DFT results

Compound	Space group	System	Method	Result
tetragonal N5Sc4Ti	I4/mmm	-	DFT-r2SCAN	heat of formation -2.1 eV atom⁻¹
Hf5TaGe4	P4/m	(201) surface	DFT-r2SCAN	vacuum work function 4.3 eV